Computed values

| Compound | Space group | Case | Method | Remark | Result |
|---|---|---|---|---|---|
| gas-phase dissociation CoMe(CO)3⁺ → CoMe(CO)2 + CO⁺ | - | - | ωB97M-V//ωB97X-D3(BJ) | not checked against measurements; the double hybrid and the other functionals disagree | dissociation energy at 0 K 7.94 eV |
| α-quartz O2Si | P3_221 | (Al_Si + C_Si) complex, charge -1, C1 symmetry, local vibrational mode: the 2nd highest of 5, in a phonon gap | RPBE at r²SCAN's lattice | its lab check passed, but had no case like this | harmonic wavenumber 933 cm-1 |
| a-InGaZnO4 (cooling rate 270 K/ps) | - | O atom (bonded to 2 In and 1 Ga; 3.42 Å from the defect) at an O vacancy (charge +2; the missing O was bonded to 1 In, 1 Ga and 1 Zn; nearest metals In at 2.6 Å, Zn at 2.7 Å, Zn at 2.8 Å, Ga at 2.9 Å and In at 3.1 Å) | LAK on r²SCAN geometries | such values missed their lab check; a learned potential made the glass; includes a lasting rearrangement of the glass | quadrupole coupling C_Q of ¹⁷O 4.73 MHz |
| R3m InGaZnO4 with 25% of the Zn atoms replaced by La (3.1×10²¹ cm⁻³) | - | Ga/Zn layer-ordered crystal, periodic neutral dopants, pristine r2SCAN cell, no SOC | LAK on r²SCAN geometries | not checked against measurements | Fermi level above the conduction band edge (undoped host with as many electrons in rigid bands) 1.952 eV; density of states at the Fermi level (undoped host with as many electrons in rigid bands) 3.4e+21 per eV per cm³ |
| the gas-phase dissociative ionization e⁻ + S(OH)2 → S(OH) + OH⁺ + 2 e⁻ | - | - | ωB97M-V//ωB97X-D3(BJ) | not checked against measurements | thermochemical threshold energy at 0 K 16.15 eV |
| gas-phase dissociative ionization e⁻ + GaMe2(NH3) → GaMe(NH3)⁺ + CH3 + 2 e⁻ | - | - | r²SCAN-D4//ωB97X-D3(BJ) | not checked against measurements | thermochemical threshold energy at 0 K 8.17 eV |
| overlayer of SiH3 on Si-terminated HfSi(210) (b < c < a setting) | - | simulation cell of 1.07 nm² in the surface plane | rev-vdW-DF2 | not checked against measurements; at best metastable in rev-vdW-DF2 | mean formation energy per adsorbate (7.5 per nm², against SiH4(g) and H2(g)) -0.52 eV; mean formation energy per adsorbate (9.4 per nm², against SiH4(g) and H2(g)) -0.09 eV |
| HF-mediated Ga–Sb bond scission in the GaSb model cluster Ga(OH)2(H2O)-SbH2 in water | - | 3 additional explicit waters, etchant concentration 1 mol/L, via initial coordination of the entering group to the metal | LC-ωPBE-D3(BJ)/SMD//B3LYP-D4 | this method missed its lab check; the metal has fewer neighbors than in many solids, so may react far more easily than its film; the metal may hold too few waters; ωB97M-V's barriers on metals are below measured ones | Gibbs energy barrier at 25 °C (largest rise from the reactants or any minimum reached first) 109.8 kJ/mol; log10 of the Eyring rate per bond in s⁻¹ (25 °C, 1 mol/L of etchant) -6.4 |
| the reaction PF* → F* + P* on Mo/N-terminated β-Mo2N(001) | - | - | harmonic transition-state theory on rev-vdW-DF2 | this method missed its lab check on barriers; the saddle is mainly another motion than the bond's breaking | log10 of the forward rate constant in s⁻¹ (200 °C) 8.1; log10 of the forward rate constant in s⁻¹ (300 °C) 8.9; log10 of the forward rate constant in s⁻¹ (400 °C) 9.4; log10 of the backward rate constant in s⁻¹ (300 °C, per site at unit coverages) -1.3 |
| 4H-CSi | - | W_Si center, 4H polytype, quasi-cubic Si site, charge q = 0, spin moment 2 μB, defect density 1 × 10²⁰ cm⁻³, orientational average | r²SCAN + T-matrix and Boltzmann transport | this method missed its lab check; leaves out scattering by the defect's spin or reorientation | lattice thermal conductivity at 200 K 180 W/(m K); lattice thermal conductivity at 400 K 110 W/(m K); lattice thermal conductivity at 600 K 81.1 W/(m K) |
| surface reaction Ta(NH)Br4(a) → TaNBr4(a) + H(a) on the N termination of ε-TaN(10-11) | - | - | r²SCAN+rVV10//rev-vdW-DF2 | this method puts whole depositions too far uphill | reaction energy (each species adsorbed separately) -0.91 eV |
| HfO2 on Ga-terminated GaAs(001) | - | Hf atom (bonded to 6 O at 1.96 to 2.17 Å; 5.3 Å into the amorphous HfO2 from the interface) in a stack | PBEsol ΔSCF on HSE06 geometries | atoms' shifts narrowly missed their lab check; one small model of the interface; the frozen core made Hf's shifts 21% too large in test molecules | core-level Hf 4f binding-energy shift (relative to the mean line inside the amorphous HfO2) -0.41 eV; initial-state part of the Hf 4f shift (relative to the mean line inside the amorphous HfO2) -0.46 eV; final-state (screening) part of the Hf 4f shift (relative to the mean line inside the amorphous HfO2) 0.05 eV |
| electron-impact cracking of TiClBr2 gas to TiBr2⁺ + Cl + 2e⁻ | - | - | ωB97M-V//ωB97X-D3(BJ) | not checked against measurements | thermochemical threshold energy at 0 K 12.42 eV |
| isolated slab with 6 metal-atom layers built from bulk P21/c ZrO2 in the (010) orientation | - | +3% equibiaxial strain, adsorbate-free | HSE06 on r²SCAN+rVV10 geometries | not checked against measurements | surface energy (mean of both faces, relative to the equally strained crystal) 1.62 J/m²; energy relative to the bulk monoclinic (P21/c) phase without strain 522.1 meV per cation; energy of the equally strained crystal that it was cut from relative to the bulk monoclinic (P21/c) phase without strain 43.9 meV per cation; magnitude of the difference between its faces' vacuum levels 0.00 eV |
| N substituting for one Ta atom at a depth of 2.2 Å in Ta(110) | - | N moves off-site on relaxation | rev-vdW-DF2 | this method missed its lab check on pure metals; metastable, as a structure with a displaced host atom lies over 1 eV lower | substitution energy (N taken from gaseous NH3 minus 3/2 H2, Ta returned to solid Ta) 0.78 eV; segregation energy (from the like site 4.6 Å deep, negative if this site is favored) 0.11 eV |
| H-terminated Si(001)-(2×1) under +1.5% in-plane strain | - | reaction H* + H* → H2(g) (recombinative desorption) at neighbouring atoms of two dimers in one row (Si-H and Si-H), 2.44 nm² slab cell | rev-vdW-DF2//r²SCAN+rVV10 | not checked against measurements | reaction energy (to the separated products) 2.22 eV; reaction energy (to the adsorbed products, before desorption) 2.16 eV; desorption energy of the gaseous product 0.07 eV |
| Cu2O(100) surface bearing 5.6 bridging OH groups per nm², representing the native oxide of copper | - | reaction HfCl4 → HfCl3* + Cl* at a full inhibitor layer of aniline (bound by aniline + OH* → C6H6N* + H2O; 4.2 per nm²), less one molecule per cell,, lateral cell area: 1.43 nm² | optB88-vdW//r²SCAN+rVV10 | not checked against measurements; a lower path may exist; the top may be a constrained point on the way into the layer | transition-state energy (relative to the separated reactants) -0.63 eV; shift of the transition-state energy by the inhibitor (inhibited less uninhibited surface, each at its best site) 0.35 eV |
| gaseous IrCp(PMe3) | - | name: (cyclopentadienyl)(trimethylphosphine)iridium | ωB97X-D3(BJ) | - | zero-point energy 5.439 eV |
| Rh atom inserted into amorphous InGaZnO4 | - | net charge +3, mean of per-cell minimum-energy sites | r2SCAN meta-GGA | this method missed its lab check; a learned potential made the glass | distance from Rh to its nearest atom 2.02 Å |
| wurtzite GaN with 4.17% Be and 4.17% Ti on the cation sublattice | - | unstressed, disorder represented by a single Ga44Be2Ti2N48 quasirandom cell | r²SCAN+rVV10 | - | effective coordination number of N 4.0; mean bond length of N 1.936 Å |
| gaseous RuH2(CO)4 | - | - | ωB97M-V//PBE0-D3(BJ) | - | ground-state spin multiplicity 1 |
| reaction BFBr⁺(g) → BBr⁺(g) + F(g) | - | - | ωB97M-V//ωB97X-D3(BJ) | not checked against measurements | dissociation energy at 0 K 7.53 eV |
| GaN with dual cation substitution by Zn (12.5%) and Hf (12.5%) in the layered-hexagonal (h-BN-type) phase, layers held planar | - | unstressed, disorder represented by a single Ga36Zn6Hf6N48 quasirandom cell | DFT-LDA | the same calculation in HSE06 missed its lab check | theoretical band gap (counting any defect levels) 1.05 eV |
| gaseous SiH3(iBu) | - | name: isobutylsilane | PBE0-D3(BJ)//ωB97X-D3(BJ) | not checked against measurements | vertical ionization energy 10.30 eV; adiabatic ionization energy 9.33 eV |